Computed values

monoclinic Ag2MnP2S6 [C2/c]
functional: HSE
electronic contribution to the dielectric constant: 5.86
index of refraction (n): 2.42
birefringence: 0.419
below-bandgap Fresnel reflectance: 0.173
high-frequency polarizability α∞: 33.4 Å³ per formula unit

ZnBeSe2 [I-42d]
functional: r²SCAN
electronic contribution to the dielectric constant: 5.99
vibrational part of the static dielectric constant: 2.66
index of refraction (n): 2.45
birefringence: 0.031
below-bandgap Fresnel reflectance: 0.176
high-frequency polarizability α∞: 11.8 Å³ per formula unit